[HSEsol] ScGeBiTe4, sheet, +0.75% biaxial strain in its plane: calculated minimum direct energy gap = 1.217 eV
[revTPSS] Li3La3Pd2PtSi3 in Imm2 (remark: doubtful: the gap is so narrow that the bands may be inverted): CBM effective mass = 0.30 m0
[DFT-LDA] CuAu-type NiPt, +1.5% shear strain between [001] and [100]: calculated E_g = 0.00 eV [experiment: unstrained Pt0.5Ni0.5 (alloy, disordered fcc, Fm-3m): band gap 0 eV (a metal, no gap)]
[HSE] Ti2Pd2AlSb (titanium palladium aluminum antimonide) in Ama2, #40, at 2.5 GPa: cell volume per atom = 18.1 Å³/atom